Compound	Space group	System	Functional	Strain energy [meV/atom]	Uniaxial tensile stress (negative in compression) [GPa]
ZrTi₃O₈ (zirconium titanium oxide)	P4̄m2	ε_[110] = +0.75%, uniaxial	GFN1-xTB (tight binding)	0.280	1.092